Calculated properties

At the DFT (r2SCAN) level, Ru2RhGe3(201) (P212121, no. 19) shows a surface formation energy of 1.5 J/m².
According to DFT (r2SCAN), the (0001) surface of Ti7N8 (R-3m) has a surface formation energy of 0.8 J/m².
At the DFT (r2SCAN) level, NaBeN (P4/nmm) shows a bulk elastic modulus of 53 GPa.
At the r²SCAN+rVV10, without spin-orbit coupling, averaged at 300 K, over all directions level, CsKAgNbS4 (Fdd2, no. 43) shows an average hole effective mass of 3.13 m_0.
At the r²SCAN+rVV10 level, NaDyTe2 (R-3m) shows a volume of 31 Å3/atom.
According to DFT (r2SCAN), Ba12Lu22AgScO48 (P1) has a volume of 15 Å3/atom.
According to DFT (r2SCAN), Mg2BeGa4Al2Te12 (C2, no. 5) has a density of 4.83 g cm⁻³, a signed distance to the hull of all other phases (positive above) of 7 meV per atom and an E_coh per atom of 3.10 eV per atom.
According to r²SCAN+rVV10, BaSnSb2(111) (I4/mcm, no. 140) has a surface formation energy of 0.6 J/m².